Computed values

r²SCAN run on wurtzite AlN (P63mc), interstitial Al, in its lowest form at each charge (remark: not checked against measurements) finished: ΔV_rel (q = +3, E_F = E_V) = 10.1 Å³, charge-state +3 relaxation volume, Fermi level pinned to the conduction band edge = 30.4 Å³, sensitivity of the defect formation energy to biaxial tensile strain in the (001) plane, charge state +3, electron chemical potential at the VBM = 64 meV/%, minimum ∂E_form/∂ε over orientations, uniaxial tension along [100] with lateral relaxation, charge state +3, Fermi level at E_v = 16 meV/%, maximum strain derivative of the defect formation energy over orientations, uniaxial tension along [100], charge state +3, Fermi level at the VBM = 38 meV/%